{"formula": "TaCoRu2", "sg": "P4/mmm", "xc": "r2SCAN", "bulk modulus [GPa]": 253}